When AuCu (AuCu I, P4/mmm) is measured, the formation enthalpy is -17.9 kJ/mol (298 K). We ran r2SCAN on AuCu (I41/amd) and found that its E_f is -0.04 eV/atom.
When LiSnAs (P63mc) is calculated with PET-OMAD-S (machine-learned potential) (remark: doubtful: it relaxed to a cell whose proportions differ from the given one's by over 8%), the E_f is -0.23 eV/atom.
We ran MACE-MPA-0 (machine-learned potential) on Ga5AlP4Sb2 (Pmm2) and found that its E_f is -0.33 eV/atom.
We ran PET-OMAD-S (machine-learned potential) on Li4SrBi2 (R-3m) and found that its E_f is -0.70 eV/atom.
We ran MACE-MPA-0 (machine-learned potential) on Au2CdHfSe2Te2 (Fmm2) and found that its E_f is -0.36 eV/atom.
We ran mBEEF on Ga5Al3N7As (P3m1) (remark: doubtful: it includes the strain energy of another functional's geometry) and found that its E_f is -0.73 eV/atom.
When HfMo2Si2C5 (R3m) is calculated with PET-OMat-S (machine-learned potential), the E_f is 0.20 eV/atom.
We ran AM05 on ZrAu (P4/nmm) (remark: doubtful: it includes the strain energy of another functional's geometry) and found that its E_f is -0.56 eV/atom.
We ran PBEsol on CdSnO3 (R3c) and found that its E_f is -1.48 eV/atom.
When KLi2Sb (R-3m) is calculated with r2SCAN, the E_f is -0.70 eV/atom.
We ran PBEsol on Sc2SbTe (P4/mmm) and found that its E_f is -1.10 eV/atom.
We ran r²SCAN+D3(BJ) on ZnGaAlO4 (I-4) and found that its E_f is -2.32 eV/atom.